First-principles data

[DD-PBE0 on HSE06 geometries] monoclinic InGaZnO4 (IGZO) (space group P2/m), point defect V_Ga, Ga and Zn ordered in rows, charge -2, spin 1/2, about Cs symmetry, nucleus: Zn with 4 O at 1.95 to 2.01 Å, 1.97 Å from the atom with the most spin, mean of 2 alike (remark: this charge is never the stable one; a lower, rearranged state exists; the state is in doubt): spin density integrated over the atom's Voronoi cell = 0.007 electrons
[r²SCAN ΔSCF on r²SCAN+rVV10 geometries] hydrogen-passivated Si(110) surface with one H per outermost Si atom, O atom (in C2H5O2; bonded to C, and to Si of the surface) of reacted acetic acid (turned into C2H5O2 (with H from the slab, on Si)), θ = 0.80 nm⁻² (remark: not checked against measurements; other products may be lower): O 1s core-level shift with respect to C-bound O in gaseous AcOH = -1.89 eV, O 1s XPS shift due to initial-state effects, relative to C-bound O in AcOH vapor = 0.64 eV, final-state effect on the O 1s core-electron binding energy shift from O bonded to C in gaseous AcOH = -2.53 eV
[r²SCAN+rVV10] HfO2 (polar orthorhombic Pca2₁) doped with Y on 6.25% of the cation sublattice and charge-balanced by vacancies on 1.56% of O sites, single-domain (111) epitaxial film at +3% in-plane biaxial strain, single Hf30Y2O63 SQS, 1 ∥ long axis, 3 ∥ polarization defined relative to the fluorite phase (remark: functionals disagree widely): clamped-ion piezoelectric coefficient e33 = 0.52 C/m², relaxed-ion minus clamped-ion piezoelectric constant e33 = -2.58 C/m²
[LAK ΔSCF on r²SCAN geometries] a-InGaZnO (In:Ga:Zn = 1:1:2), In atom (neighbours O at 2.06, 2.12, 2.13, 2.13 and 2.27 Å; nearest metal Zn at 2.90 Å), defect-free, melt-quenched sample 2 (remark: not checked against measurements; a learned potential made the glass): core-electron binding energy shift ΔCEBE of In 3d from the In mean in the defect-free film = -0.23 eV
[r²SCAN+rVV10] trimethyl(pyrrolidino)silane adsorbed on amorphous Si3N4 with 4.3 NH2 and 4.3 NH per nm², adsorbed as the whole molecule, 0.86 per square nanometre (remark: one small patch, and a learned potential made the glass; the surface is metastable, as it has a lower form): q_ads (Bader, net) = -0.01 e, adsorption-induced vacuum level shift = -0.03 eV
[PBE0-D3(BJ)//ωB97X-D3(BJ)] the gas-phase dissociative electron attachment e⁻ + SnCl2I2 → SnClI2 + Cl⁻ (remark: not checked against measurements): 0 K thermochemical threshold energy = -0.16 eV
[RPBE ΔSCF on r²SCAN+rVV10 geometries] pristine rhodium (111) substrate, N atom (in C6H18N3Si; bonded to 2 C and Si, and to Rh of the surface; one of 2 alike) of reacted SiH(NMe2)3 (split into C6H18N3Si (on Rh) and H (on Rh)), θ = 1.01 nm⁻² (remark: its lab check passed, but had no case like this; other products may be lower): Fermi-referenced N 1s XPS binding energy calibrated to a single measured peak = 398.98 eV
[RPBE ΔSCF on r²SCAN+rVV10 geometries] bare C54-TiSi2(001), N atom (bonded to 3 F, and to Ti of the surface) of intact adsorbed NF3, coverage 0.64 per nm² (remark: its lab check passed, but had no case like this; the thin slab distorts; the surface is metastable, as it has a lower form; at best metastable, as a reacted form is lower): Fermi-referenced N 1s XPS binding energy calibrated to a single measured peak = 404.83 eV
[B2GP-PLYP-D3(BJ)//ωB97X-D3(BJ)] gas-phase dissociative electron attachment e⁻ + AlCl(NEtMe) → Al(NEtMe) + Cl⁻ (remark: not checked against measurements): 0 K thermochemical threshold energy = -0.18 eV
[B2GP-PLYP-D3(BJ)//ωB97X-D3(BJ)] the gas-phase dissociative electron attachment e⁻ + Hf(OtBu)4 → Hf(OtBu)3 + OtBu⁻ (remark: not checked against measurements): 0 K thermochemical threshold energy = 3.55 eV
[DFT (r2SCAN)] H at an interstitial site in amorphous In-Zn oxide (In:Zn = 1:3 at. ratio), charge state -1, H bonded to Zn (1.66 Å) and In (2.03 Å), closest O 2.51 Å away from H (remark: a learned potential made the glass; this method's wavenumbers just missed their lab check): highest harmonic vibrational frequency of H = 1515 cm⁻¹, Bader charge of H = -0.45 e
[r²SCAN on HSE06 geometries] zincblende Si0.5Ge0.5 (space group F-43m), H_i-O_i complex, an ordered alloy, charge 0, spin 1/2, about Cs symmetry, nucleus: Si with 4 Ge at 2.38 to 2.40 Å, 2.38 Å from the atom with the most spin (remark: this charge is never the stable one; the isotropic part lacks core polarization): A_iso(²⁹Si) = -30.4 MHz, b(²⁹Si) (A∥ = a + 2b) = -4.29 MHz
[ωB97M-V/SMD//B3LYP-D4] rupture of the Si–Ge linkage of Si(GeH3)(OH)2-GeH3 (a molecular model of SiGe) on attack by HF together with HCl in water, 3 additional explicit water molecules, 1 M preassociated etchant, associative pathway (remark: this method missed its lab check; in ωB97M-V/SMD it lies below a neighboring minimum, so is no barrier from that side): G_rel of the 3rd TS (2 H transfers, T = 25 °C, separated reactants as reference) = 54.2 kJ mol⁻¹
[r²SCAN-D4//ωB97X-D3(BJ)] the gas-phase dissociation ZnHCl → ZnH + Cl (remark: not checked against measurements): BDE(0 K) = 4.60 eV
[PBEsol ΔSCF on r²SCAN+rVV10 geometries] clean RuAl(110) surface, C atom (in C8H12Pt; bonded to 3 H and Pt) of reacted Pt(MeCp)Me3 (split into C8H12Pt (on Al and Ru), CH3 (on Al and Ru) and H (on Ru)), θ = 1.00 nm⁻² (remark: its lab check passed, but had no case like this; other products may be lower): Fermi-referenced C 1s XPS binding energy calibrated to a single measured peak = 283.42 eV
[r²SCAN+rVV10] pseudomorphic Ir on Rh(100), 1 monolayer: electronic work function (EWF) = 5.75 eV, shortest distance between the first layer and substrate Rh atoms = 2.63 Å, first-layer Bader charge per atom = -0.09 e, absolute Hirshfeld spin moment per atom of the top layer = 0.00 μ_B, d-band centre of the outermost atomic layer, referenced to the Fermi energy = -2.10 eV
[DFT (r2SCAN)] interstitial B at the coincidence interface of NiAl(110) with Ru(0001), one solute atom per 0.93 nm², matched at 8:15 surface cells, rotated by 30°, Ru strained by -0.2% and -2.2% (remark: not checked against measurements; an idealized interface, with no sites tried inside the Ru): segregation energy at the most stable site, relative to an interstitial site in bulk NiAl (negative = favourable) = -3.16 eV
[r²SCAN-D4/SMD//B3LYP-D4 with 12 explicit outer waters] the aqueous equilibrium [Zr(OH)4(H2O)2] + C5H8O2 ⇌ [Zr(C5H7O2)(OH)3(H2O)] + 2 H2O, ligand, in any protonation state: acetylacetonate (remark: not checked against measurements, and ωB97M-V/SMD's mean absolute error on binding constants is 1.8 log units): log K at 25 °C = 9.2
[optB88-vdW//rev-vdW-DF2] decomposition of chemisorbed or physisorbed CH2 to surface-bound CH and H on Al/Ir-terminated IrAl(110) (remark: not checked against measurements): reaction energy with each species adsorbed separately = -0.09 eV
[r²SCAN+rVV10] clean TiN(100) surface, reaction pyridine → C5H4N* + H* (by C-H scission, with the H going to the surface's N), surface cell area 1.16 nm² (remark: its electronic state is in doubt): dTS(H–N) of the bond formed in the reaction = 1.26 Å, dTS(C–H) of the bond cleaved in the reaction = 1.43 Å, lower bound for the imaginary normal-mode frequency of the first-order saddle point = 1221 cm⁻¹
[ωB97M(2)//PBE0-D3(BJ)] gas-phase reaction Si(OH)4 → Si(OH)3 + OH (remark: not checked against measurements): bond dissociation enthalpy (BDE) at 298 K = 575.4 kJ mol⁻¹
[optB88-vdW//rev-vdW-DF2] surface step MoBr4* + SiH3* → MoBr3* + SiH3Br* on the silicon-terminated (110) face of Mo3Si (remark: the same calculation in rev-vdW-DF2 missed its lab check; only an estimate, as no saddle converged): activation barrier from reactants adsorbed at infinite separation = 0.92 eV
[HISS] wurtzite GaN (space group P63mc), Si on N's site, net spin 1 μB at charge +2 and 2 μB at charge +1, in a metastable form at charge +1 (remark: it has rearranged away from the named sites; one charge is never the lowest (negative U); the same atoms are lower as another defect): generalized coordinate change ΔQ, charge states +2/+1 = 3.67 amu^½ Å, max. atomic displacement, +2/+1 = 0.36 Å
[RPBE on rescaled r²SCAN geometries] hexagonal TaN (tantalum nitride) (space group P-6m2), point defect C_i, another low site, C takes a site of N and pushes that atom out, C next to 1 N, host N displaced off the lattice sites, 0.61 Å from the nearest ideal N site (remark: not checked against measurements): relative energy (above r2SCAN's most stable site, which has C next to 1 N, host N displaced off the lattice sites; without zero-point energy) = 0.06 eV
[rev-vdW-DF2] atomic Cl adsorbed on Si-terminated TaSi2(10-12): ΔZPVE on adsorption = 0.03 eV, total net Bader charge summed over the adsorbate atoms = -0.70 e, work function change upon adsorption at one adsorbate per 1.53 nm² = -0.08 eV, ω_max of the adsorbate (harmonic) = 262 cm⁻¹
[B3LYP-D4/C-PCM] first transition state in the aqueous cleavage of the Si-N bond of SiF3-N(SiH3)2 (a cluster model of silicon nitride) by water (helped by H2PO4⁻), 3 further explicit waters, etchant at 1 mol/L, associative path; at this point: Si-O forms and H transfer: length of the Si–N bond to the leaving group = 1.692 Å, absolute value of the imaginary frequency = 84 cm⁻¹, forming Si–O bond distance = 2.292 Å, attack angle relative to the bond to the leaving group = 84 °
[TASK on r²SCAN geometries] 3C-SiC (F-43m) with Te on 3.7% of the Si sites (1.8×10²¹ cm⁻³), periodic array of neutral dopants, at the undoped r2SCAN lattice, site symmetry -43m, no spin-orbit coupling (remark: not checked against measurements; another form is close in energy, and other methods may prefer it): scattering potential of the dopant for conduction electrons (product of cell volume and r.m.s. matrix element, wave vector change 0.96 Å⁻¹, 0.89 eV from the band edge) = 2 eV Å³
[RPBE ΔSCF on r²SCAN+rVV10 geometries] bare Ru(0001), Cl atom (in C10H10ClHf; bonded to Hf, and to Ru of the surface) of reacted HfCp2Cl2 (split into C10H10ClHf (on Ru) and Cl (on Ru)), coverage 0.99 per nm² (remark: its lab check passed, but had no case like this; other products may be lower): Fermi-referenced Cl 2p3/2 XPS binding energy calibrated to a single measured peak = 199.00 eV
[rev-vdW-DF2] Ti(CH3)Cl3* dissociation to Ti(CH3)Cl2* + Cl* on the (110) face of the γ phase of TiAl, Al-terminated (remark: this method missed its lab check): forward barrier Ea,fwd, referenced to the adsorbed reactant = 0.55 eV, energy of the activated complex relative to the reactant in the gas phase = -1.81 eV
[transition-state theory on rev-vdW-DF2//r²SCAN+rVV10] amorphous MoO3 with 4.1 OH per nm² (a model of molybdenum's native oxide), reaction H2 → H* + H*, 1.46 nm² cell, gas at 10 Pa (remark: r2SCAN+rVV10 missed its lab check on barriers; one patch of a glass that a learned potential made; with estimated vibrations): log10 of the forward rate constant from the adsorbed state (s⁻¹) at 250 °C = -4.3
[LAK ΔSCF on r²SCAN geometries] a-InGaZnO (In:Ga:Zn = 2:2:1), O atom (of a hydroxyl; neighbours Ga at 1.99 Å (which has 4 O), In at 2.24 Å (6 O), In at 2.25 Å (6 O); H at 0.988 Å; 0.99 Å from the defect) at interstitial H (charge +1; as a hydroxyl; nearest metals In at 2.6 Å, Ga at 2.6 Å, In at 2.7 Å, Ga at 2.7 Å and Ga at 3.0 Å) (remark: a learned potential made the glass; without the cell's charged background, about 0.2 eV higher per unit of positive charge): core-electron binding energy shift ΔCEBE of O 1s from the O mean in the defect-free film = 2.38 eV
[hybrid DFT (HSE06)] AlSb (aluminum antimonide), point defect Si_Sb, chemical potentials referenced to the elemental phases (remark: not checked against measurements): E_form (EF at midgap) = 0.81 eV, thermodynamically stable charge state at EF = E_VBM + Eg/2 = -1 e, ΔEf(q = -1) with the Fermi energy at the VBM = 1.69 eV